DFT results

Crystal, Space group, System, Method, Remark, Result
WTiO4, No. 26, "(110) facet, t_film = 3.6 Å", DFT (PBEsol), -, VBM depth below vacuum 4.7 eV
MgAg2GeO4, No. 82, "(100) facet, t_film = 7.5 Å", DFT (LDA), doubtful: it includes the strain energy of another functional's geometry, surface energy per unit area 1.2 J/m^2
B8PAs6Sb, No. 8, "neutral missing boron atom (site 4 of 8), 32-site supercell, all Δμ = 0 relative to the elemental phases", DFT (r2SCAN), -, E_form 1.6 eV
Hf2TaNbGe2, No. 71, "scandium-on-hafnium substitution, on 1 of 10 sublattice sites", hybrid DFT (HSE06), doubtful: it includes the strain energy of another functional's geometry, substitution energy E_sub 0.1 eV
Sc2CrIr5B2, No. 127, "vanadium-on-chromium substitution, on 1 of 4 sublattice sites", DFT (r2SCAN), -, density of states within about 0.4 eV of the Fermi energy 0.342 states/eV per atom; spin polarisation near the Fermi level 57.69 %; maximum site-projected spin moment 2.987 Bohr magnetons
Cd2Zn4S2Te3Se, No. 5, -, PET-OMat-S (machine-learned potential), -, G_VRH 21.38 GPa; aggregate Young's modulus Y (VRH) 56.48 GPa; highest Gamma-point phonon wavenumber of the calculated cell 251.6 cm-1; ΔH_mix relative to CdZn2STe2 (C222) and CdZn2SSe2 (C222) 7.584 meV per atom; ν_VRH 0.321; longitudinal acoustic velocity (polycrystalline average) 3.760 km s⁻¹
NbCoAl5, No. 123, -, DFT (PBEsol), -, density of states within about 0.4 eV of the Fermi energy 0.495 states/eV per atom
In2BNP2, No. 156, "germanium-on-boron substitution, on 1 of 4 sublattice sites", DFT (PBEsol), -, density of states within about 0.4 eV of the Fermi energy 0.143 states/eV per atom